* YScPd2Ga2 [P-3m1, #164]: r2SCAN meta-GGA mean atomic volume 18.6 Å³/atom
* hafnium digermanide [Cmcm, #63], +1.5% biaxial strain in the (001) plane: DFT (PBEsol) wavenumber of the lowest-lying optical phonon at the Brillouin zone centre (negative if imaginary) 73.72 cm⁻¹
* In2GaPSb2 [P-4m2, #115]: PET-OMat-S (machine-learned potential) bulk elastic modulus 45 GPa
* Ag2HgPbS2Te2 [Fmm2]: r2SCAN+SOC theoretical band gap Eg 0.00 eV